DFT results

At the DFT-r2SCAN level, Ba₂SrSn₂O₇ in I4/mmm, tetragonal shows a max. polar LO freq. of 778 cm-1.

At the DFT-r2SCAN level, RbBa₂(N₃)₅ in P2/c, monoclinic shows a nearest-neighbour N–N distance of 1.17 Å, a nearest-neighbour bond length d(Ba–N) of 2.85 Å and a nearest-neighbour bond length d(Rb–N) of 3.05 Å.

According to r²SCAN+U, dittmarite-type KMnPO₄·H₂O (remark: has imaginary modes) has a largest imaginary phonon frequency of -76 cm-1, a highest lattice vibrational frequency of 3595 cm-1 and a frequency of the uppermost LO branch as q → 0 of 3595 cm-1.

According to DFT-r2SCAN, body-centered cubic Na has a highest lattice vibrational frequency of 136 cm-1, an average phonon wavenumber of 90 cm-1, a Debye temperature θD from the average phonon frequency of 172 K, a widest phononic band gap of 0 cm-1, a zero-point vibrational energy of 16.7 meV atom⁻¹ and a specific isochoric heat capacity cv at T = 298 K of 1.07 J/g·K. Measurements on it find a Debye temperature of 157 K (value at absolute zero).

At the DFT-r2SCAN level, Na₃Al(HPO₄)(PO₄)(OH) in C2/m, monoclinic (remark: without LO-TO splitting) shows a highest Γ-point phonon frequency of 3775 cm-1.

According to DFT-r2SCAN, NaSr₃Be₃(BO₃)₃F₄ in R3m, rhombohedral has a highest lattice vibrational frequency of 1385 cm-1, a frequency of the uppermost LO branch as q → 0 of 1385 cm-1, an average phonon wavenumber of 488 cm-1, a Debye temperature θD from the average phonon frequency of 936 K, a widest phononic band gap of 216 cm-1 and a zero-point vibrational energy of 90.7 meV atom⁻¹.

At the DFT-r2SCAN level, SrNbAsO6 in P312 shows a powder SHG coefficient of 2.48 pm/V, a maximum SHG coefficient d for parallel pump and harmonic polarizations of 3.59 pm/V and a Miller δ of 0.114 pm/V.

At the DFT-r2SCAN level, BaCuSi₂P₃ in P2₁/m, monoclinic shows an average phonon frequency of the Ba atoms of 72 cm-1, an average phonon frequency of the Cu atoms of 120 cm-1, an average phonon frequency of the Si atoms of 338 cm-1 and an average phonon frequency of the P atoms of 272 cm-1.

According to r²SCAN+rVV10, In₂GaAs₃ in I4̄m2, tetragonal (calculated at 600 K) has a Λ_median of heat-carrying phonons of 110 nm, a median vg (heat carriers) of 2.2 km/s and a median heat-carrier lifetime of 48 ps.

According to r²SCAN+rVV10, K₂ZnSiSe₄ in Fddd, orthorhombic has an average phonon frequency of the K atoms of 91 cm-1, an average phonon frequency of the Zn atoms of 140 cm-1, an average phonon frequency of the Si atoms of 373 cm-1 and an average phonon frequency of the Se atoms of 132 cm-1.

At the DFT-r2SCAN level, NaYMgWO₆ in P2₁, monoclinic (remark: signs depend on the cell's orientation) shows a d34 of 6.7 pC/N and a d36 of -0.2 pC/N.

According to r²SCAN+rVV10, Re₂O₅(SO₄)₂ in Pba2, orthorhombic has a phonon contribution to the Helmholtz free energy (T = 50 K) of 92 meV atom⁻¹, a phonon contribution to the Helmholtz free energy (T = 100 K) of 90 meV atom⁻¹, a phonon contribution to the Helmholtz free energy (T = 200 K) of 81 meV atom⁻¹, a phonon contribution to the Helmholtz free energy (T = 298 K) of 65 meV atom⁻¹, a phonon contribution to the Helmholtz free energy (T = 600 K) of -14 meV atom⁻¹ and a phonon contribution to the Helmholtz free energy (T = 1000 K) of -169 meV atom⁻¹.